Computed values

DFT (r2SCAN) gives Cd substituting for Ca in Ca2PdAu [P4/mmm] (1 in 16) a near-Fermi-level density of states (DOS, window half-width ≈ 0.4 eV) of 0.407 states/eV per atom.

GFN1-xTB (tight binding) predicts that orthorhombic Mo3TiS8 [Pmm2] has a near-Fermi-level density of states (DOS, window half-width ≈ 0.4 eV) of 0.426 states/eV per atom.

hybrid DFT (HSE06) predicts that trigonal V8Ta3Hf [P3m1] has a near-Fermi-level density of states (DOS, window half-width ≈ 0.4 eV) of 0.964 states/eV per atom.

DFT (PBEsol) gives germanium at the antimony position (Ge_{Sb}) in orthorhombic SnNiRhLaSb [Cmme] (1/6 substitution) a near-Fermi-level density of states (DOS, window half-width ≈ 0.4 eV) of 0.578 states/eV per atom.

hybrid DFT (HSE06) predicts that Al substituting for Ge in MgPt7Ge2Bi2 [Fmmm] (1 in 4) has a near-Fermi-level density of states (DOS, window half-width ≈ 0.4 eV) of 0.409 states/eV per atom.

DFT (LDA) predicts that manganese at the cobalt position (Mn_{Co}) in tetragonal Co2UGe2 [I4/mmm] (1/10 substitution) (remark: doubtful) has a near-Fermi-level density of states (DOS, window half-width ≈ 0.4 eV) of 1.822 states/eV per atom, a spin polarization near E_F of 50.39 %, a total spin magnetic moment of the cell of 10.97 Bohr magnetons and a maximum site-projected spin moment of 1.507 Bohr magnetons.

DFT (LDA) gives monoclinic Ge5Se6 [C2/m] a near-Fermi-level density of states (DOS, window half-width ≈ 0.4 eV) of 0.417 states/eV per atom.

r2SCAN+SOC predicts that a neutral gold antisite on the scandium site (Au_{Sc}) in tetragonal Au2RhSc [P4/mmm] (simulation box of 32 atoms) has a near-Fermi-level density of states (DOS, window half-width ≈ 0.4 eV) of 0.281 states/eV per atom.

BEEF-vdW predicts that tantalum at the yttrium position (Ta_{Y}) (next to 2 Cu, 3 S and 1 Se) in monoclinic CuY4SeS2 [P2/m] (1/16 substitution) has a near-Fermi-level density of states (DOS, window half-width ≈ 0.4 eV) of 0.514 states/eV per atom.

r2SCAN+rVV10 predicts that a neutral vacant indium site (Va_{In}) (4-fold site) in cubic In7Co3 [Im-3m] (simulation box of 40 atoms) has a near-Fermi-level density of states (DOS, window half-width ≈ 0.4 eV) of 0.481 states/eV per atom, a spin polarization near E_F of -47.08 %, a total spin magnetic moment of the cell of 14.73 Bohr magnetons and a maximum site-projected spin moment of 1.596 Bohr magnetons.

BEEF-vdW predicts that orthorhombic Ni5Ta [Cmmm] has a near-Fermi-level density of states (DOS, window half-width ≈ 0.4 eV) of 0.867 states/eV per atom.

DFT (r2SCAN) gives tetragonal Ni5Pt4Fe3 [P-4m2] a near-Fermi-level density of states (DOS, window half-width ≈ 0.4 eV) of 0.642 states/eV per atom, a spin polarization near E_F of -58.30 % and a maximum site-projected spin moment of 3.421 Bohr magnetons.